DFT results

formula & symmetry & system & theory & remark & result \\
\hline
baddeleyite-type TaNO & - & - & DFT-LDA & - & distance from nitrogen to the closest atom in its first coordination shell 2.040 Å; longest N–X distance (X = first-shell neighbor) 2.134 Å \\
Al$_{2}$AsN & Cm, no. 8 & - & r2SCAN meta-GGA & - & distance from nitrogen to the closest atom in its first coordination shell 1.886 Å; longest N–X distance (X = first-shell neighbor) 2.058 Å \\
Ge$_{3}$Si$_{3}$N$_{8}$ & Cc, no. 9 & - & DFT (PBEsol) & - & distance from nitrogen to the closest atom in its first coordination shell 1.728 Å; longest N–X distance (X = first-shell neighbor) 1.864 Å \\
ZnGeN$_{2}$ & P3m1, no. 156 & ε$_{biax}$ = +1.5% in the (0001) plane & DFT (PBEsol) & doubtful & distance from nitrogen to the closest atom in its first coordination shell 1.786 Å \\